Cs$_2$NaFeClF$_5$ (space group I4mm)
functional: HSE06
largest on-site spin moment: 4.312 μB

SrMgAl$_3$ (space group I$\bar{4}$m2)
functional: HISS
V/N: 23 Å³ per atom

FeCoAl (space group P6$_3$/mmc)
functional: LDA (VWN)
net magnetic moment μ: 1.0 Bohr magnetons per atom

Cr$_2$GaN (space group R3m), alternating spin-up and spin-down (11$\bar{2}$0) planes
functional: r2SCAN
V/N: 12 Å³ per atom

Tl$_3$NaS$_2$ (space group P$\bar{4}$m2)
functional: PET-OMat-S (machine-learned potential)
V/N: 31 Å³ per atom

ScTaAu8 (space group P4/m)
functional: HSE06
remark: doubtful: it includes the strain energy of another functional's geometry
formation enthalpy: -0.3 eV atom⁻¹

Pb$_2$CdS$_2$Se (space group Imm2)
functional: PBEsol
V/N: 25 Å³ per atom

Ir6LiAl5 (space group Cmmm), +1% uniaxial strain along [001]
functional: LDA
DOS within ~0.4 eV of E$_F$: 0.208 states/eV per atom

Cs$_2$Te$_3$ (space group Cmc2$_1$), +2% [100] uniaxial strain
functional: r2SCAN
V/N: 47 Å³ per atom

C$_5$H$_8$Se$_3$ (space group C2/c)
functional: r2SCAN+D3(BJ)
effective mass of electrons: 2.55 m_e

rock-salt HfN (space group Fm-3m)
functional: WC
DOS within ~0.2 eV of E$_F$: 0.304 states/eV per atom
average v$_F$: 10.86 10⁵ m/s

BiTiO$_3$ (space group R$\bar{3}$c)
functional: vdW-DF3-opt2
V/N: 12 Å³ per atom

MnPt$_7$ (space group I4/mmm), +2.25% [001] uniaxial strain
functional: r2SCAN
net magnetic moment μ: 0.0 Bohr magnetons per atom

K2Ge2H4ICl (space group Pm)
functional: DD-PBE0
theoretical VBM–CBM gap: 4.0 eV

FeCo$_9$Ni$_2$ (space group P3m1)
functional: LDA
remark: doubtful: it includes the strain energy of another functional's geometry
formation enthalpy: 0.0 eV atom⁻¹

SrAg$_4$Zn (space group P$\bar{6}$m2), under biaxial strain of +3% in the (0001) plane
functional: r2SCAN
(0001) out-of-plane strain: -2.444 %

TeP$_2$O$_6$F$_2$ (space group P$\bar{3}$), under biaxial strain of +2% in the (0001) plane
functional: rev-vdW-DF2
V/N: 15 Å³ per atom

La$_3$ZnO (space group Pm$\bar{3}$m)
functional: MVS
DOS within ~0.2 eV of E$_F$: 0.675 states/eV per atom

MnPt$_3$Ni$_{12}$ (space group P4/mmm)
functional: HISS
DOS within ~0.4 eV of E$_F$: 0.265 states/eV per atom
near-E$_F$ spin polarization: -17.28 %
largest on-site spin moment: 4.298 μB

B$_2$PAs (space group I$\bar{4}$2d)
functional: PBEsol
VRH shear modulus G: 144.9 GPa
Hill Young's modulus E$_H$: 331.6 GPa
elastic tensor component C$_{11}$: 310.6 GPa
elastic tensor component C$_{12}$: 76.62 GPa
elastic tensor component C$_{13}$: 78.07 GPa

Hg$_4$GeSTe$_4$ (space group I4mm)
functional: SevenNet-0 (machine-learned potential)
formation enthalpy: -0.1 eV atom⁻¹

NiGaF$_6$ (space group R$\bar{3}$), spin polarization neglected
functional: r2SCAN
DOS within ~0.4 eV of E$_F$: 0.603 states/eV per atom

Rh$_5$Ni$_2$ (space group I4/mmm)
functional: PBEsol
cell length a: 2.657 angstrom
unit cell dimension c: 25.10 angstrom
density ρ: 11.85 g cm⁻³
mean distance to the closest neighbouring atom: 2.561 angstrom
minimum first-shell coordination distance d$_{min}$ of Rh: 2.545 angstrom
longest Rh–neighbour distance in the first coordination sphere: 2.675 angstrom

Ge$_2$H$_{12}$B$_2$N$_2$ (space group P2$_1$/c), P = 3 GPa
functional: HSE06
theoretical VBM–CBM gap: 4.5 eV

ZrTi2Mo (space group P4/mmm)
functional: WC
formation enthalpy: 0.0 eV atom⁻¹

CsNa2Bi (space group Fm-3m)
functional: PET-OMat-S (machine-learned potential)
V/N: 36 Å³ per atom

Nb$_2$RuAl$_3$ (space group P6$_3$/mmc)
functional: mBEEF
V/N: 15 Å³ per atom

HfZr$_2$TiN$_2$ (space group Amm2)
functional: HSE06
theoretical VBM–CBM gap: 0.0 eV

Rb$_2$Sn$_2$AsBi (space group P3m1)
functional: PBEsol
formation enthalpy: -0.3 eV atom⁻¹

η-TiNi3 (space group P63/mmc)
functional: TPSS
DOS within ~0.4 eV of E$_F$: 0.301 states/eV per atom

Rb$_2$CoF$_4$ (space group I4/mmm), spin polarization neglected
functional: r2SCAN
remark: doubtful: it includes the strain energy of another functional's geometry
energy difference ΔE relative to the calculation started from ferromagnetic (FM) order: 1123 meV per Co atom

Ta$_3$TiC$_2$Ge$_2$ (space group P3m1)
functional: HSE06
DOS within ~0.2 eV of E$_F$: 0.378 states/eV per atom
VRH shear modulus G: 92.12 GPa
Hill Young's modulus E$_H$: 241.1 GPa
elastic tensor component C$_{11}$: 280.4 GPa
elastic tensor component C$_{12}$: 173.2 GPa
elastic tensor component C$_{13}$: 162.6 GPa